## rhombohedral C1 Sn1 V2 (space group R-3m)
r2SCAN results
net magnetic moment: 0.00 μB per atom

## monoclinic Ga1 Ni6 Zn5 (space group P2/m)
r2SCAN results
field gradient Vzz (Ga): -2.28 ×10²¹ V/m²
field gradient's asymmetry (Ga): 0.12
quadrupole coupling size (Ga): 9.45 MHz
highest NQR line (Ga): 4.73 MHz

## L12-ordered NiPt3
r2SCAN results
volume: 14.3 Å³ per atom

## orthorhombic Al3 Hf1 Ni1 Pt2 Zr2 (space group Amm2)
r2SCAN results
volume: 17.0 Å³ per atom

## Sr2CaAl2Ge2 (space group Immm)
r2SCAN results
interband ε2 (0.5 eV): 4.2
interband ε2 (0.75 eV): 5.1
interband ε2 (1 eV): 7.9
interband ε2 (1.25 eV): 10
interband ε2 (1.5 eV): 8.3
interband ε2 (2 eV): 15

## SrRu2O6 (space group P63/mcm)
r2SCAN results
largest spin moment within a sphere: 1.41 μB
best other order less best altermagnet: -147 meV per magnetic atom
experiment: SrRu2O6 (P-31m): ordered moment 1.3 μB (for Ru)

## triclinic C20H31N8O11V3Zn2 (space group P1)
r2SCAN+rVV10 results
net magnetic moment: 0.00 μB per atom

## MgAgZnGa2 (space group Cmcm)
r2SCAN results
reflectance (450 nm): 76 %
reflectance (550 nm): 78 %
reflectance (633 nm): 78 %
reflectance (650 nm): 78 %